- CrMoB4 (space group Immm): MACE-MPA-0 (machine-learned potential) mixing enthalpy with respect to P6/mmm MoB2 and P6/mmm CrB2 8.520 meV/atom
- MnZn (space group Pm-3m), (110) surface, 6.2 Å film: DFT (PBE) magnetic moment 1.6 μB per atom
- Ca2WN2 (space group C2/m), (010)-oriented surface, 5.2-Å-thick slab: DFT (PBE) work function 2.7 eV
- MgCdZnTe3 (space group P3m1), Sb on the Te site (next to 4 Cd), sublattice concentration 1/18: r2SCAN+D3(BJ) (remark: doubtful: the moment doesn't fit the electron count, so bands are partly filled on this k-mesh) theoretical maximum bandgap in the neighbourhood of the Fermi energy 1.204 eV, theoretical HOMO-LUMO energy gap ΔEHL 0.000 eV